First-principles data

At the HSE06 on r2SCAN geometries level, an O atom (bonded to 1 In and 3 Zn; 2.94 Å from the defect) at interstitial H (charge -1; as H on metal; nearest metals Zn at 1.7 Å, In at 1.9 Å, Zn at 2.9 Å, Zn at 3.3 Å and Zn at 3.4 Å) in amorphous oxide of In and Zn in the atomic ratio 1:1 (remark: such values missed their lab check; a learned potential made the glass; usually not the lowest form at this charge; includes a lasting rearrangement of the glass) shows a ¹⁷O quadrupolar coupling constant C_Q of -2.44 MHz.

According to r2SCAN meta-GGA, an O atom (bonded to 3 Ga at 1.85 to 2.06 Å) in amorphous oxide of In and Ga in the atomic ratio 1:5 (defect-free, quenched sample 6) (remark: such values missed their lab check; a learned potential made the glass) has a ¹⁷O quadrupolar coupling constant C_Q of 5.05 MHz and an EFG asymmetry parameter η of 0.28.